* C15 MgZn₂ [No. 227]: PBEsol N(E) within ~0.2 eV of EF 0.229 states/eV per atom
* VReSe4 [P-6m2]: PBE N(E) within ~0.2 eV of EF 0.824 states/eV per atom, spin polarisation in the vicinity of the Fermi level -7.52 %, highest spin moment of any atom 0.422 Bohr magnetons
* CaCu5-type YCu₅ [No. 191]: WC N(E) within ~0.2 eV of EF 0.561 states/eV per atom
* γ-MoC [P-6m2]: PBE N(E) within ~0.2 eV of EF 0.217 states/eV per atom, average Fermi velocity 5.512 10⁵ m/s
* WMo [Cmmm], +2.4% biaxial strain in the (100) plane, other dimensions held: PBEsol N(E) within ~0.2 eV of EF 0.563 states/eV per atom, average Fermi velocity 7.377 10⁵ m/s, strain-induced change in total energy 36.61 meV/atom, direction-averaged in-plane stress σip (positive for tension) 15.12 GPa
* CoNiSn₂ [No. 26], using the CoNiGe₂ cell parameters: PBEsol N(E) within ~0.2 eV of EF 0.336 states/eV per atom
* NiCuAl₂ [No. 123]: r2SCAN N(E) within ~0.2 eV of EF 0.224 states/eV per atom, average Fermi velocity 9.332 10⁵ m/s
* PtPdTe₂S₂ [No. 6], +0.8% equibiaxial strain in (001): optB88-vdW N(E) within ~0.2 eV of EF 0.353 states/eV per atom, strain-induced change in total energy 0.394 meV/atom, direction-averaged in-plane stress σip (positive for tension) 0.754 GPa
* NiAs-type TiS, ε_[0001] = +1.6%, uniaxial: LDA N(E) within ~0.2 eV of EF 0.517 states/eV per atom
* ordered Si₁.₅Ge₀.₅C [No. 44]: r2SCAN N(E) within ~0.2 eV of EF 0.121 states/eV per atom
* AlB₃P₄ [No. 44]: PBE+D3(BJ) (remark: doubtful) N(E) within ~0.2 eV of EF 0.047 states/eV per atom
* InSn [No. 194]: r2SCAN N(E) within ~0.2 eV of EF 0.494 states/eV per atom, average Fermi velocity 10.61 10⁵ m/s, Voigt–Reuss–Hill shear modulus 10.80 GPa, isotropic Young's modulus in the Voigt–Reuss–Hill (VRH) scheme 30.02 GPa, c11 55.86 GPa, c12 37.74 GPa
* L12 TiZn3 [Pm-3m], +1% uniaxial strain along [110]: PBEsol N(E) within ~0.2 eV of EF 0.756 states/eV per atom, average Fermi velocity 3.559 10⁵ m/s, strain-induced change in total energy 0.169 meV/atom, uniaxial tensile stress (negative in compression) 0.597 GPa
* Ni₃Pd₃Sn₂ [No. 25], using the Ni₃Cu₃Sn₂ cell parameters: LDA N(E) within ~0.2 eV of EF 0.467 states/eV per atom
* CdI2-type PdTe₂: PBEsol N(E) within ~0.2 eV of EF 0.487 states/eV per atom, average Fermi velocity 6.651 10⁵ m/s
* Fe2PtNi [Pmm2]: PBEsol N(E) within ~0.2 eV of EF 0.869 states/eV per atom, average Fermi velocity 3.012 10⁵ m/s, spin polarisation in the vicinity of the Fermi level -52.82 %, highest spin moment of any atom 2.711 Bohr magnetons
* ordered Zr₀.₅Ti₀.₅PCl, two-dimensional (2D) nanosheet: PBEsol (remark: doubtful) N(E) within ~0.2 eV of EF 0.149 states/eV per atom
* Co₂TiAl₄ [No. 8]: WC N(E) within ~0.2 eV of EF 0.631 states/eV per atom
* Ag₃CuNi₂Sn₂ [No. 115], ε_[100] = -0.8%, uniaxial: BLYP N(E) within ~0.2 eV of EF 0.445 states/eV per atom
* PdBi [P63/mmc]: r2SCAN N(E) within ~0.2 eV of EF 0.439 states/eV per atom, average Fermi velocity 9.302 10⁵ m/s
* Mn₂VSbTe₅, two-dimensional (2D) nanosheet: PBE N(E) within ~0.2 eV of EF 0.630 states/eV per atom, spin polarisation in the vicinity of the Fermi level 56.51 %, highest spin moment of any atom 3.970 Bohr magnetons
* FePtAs [P-62m]: PBE N(E) within ~0.2 eV of EF 1.049 states/eV per atom, spin polarisation in the vicinity of the Fermi level -63.90 %, highest spin moment of any atom 2.674 Bohr magnetons
* Rh₃Pb₂Te₂ [No. 166]: PBE N(E) within ~0.2 eV of EF 0.484 states/eV per atom
* InYSb2N4 [Pmm2]: SCAN N(E) within ~0.2 eV of EF 0.141 states/eV per atom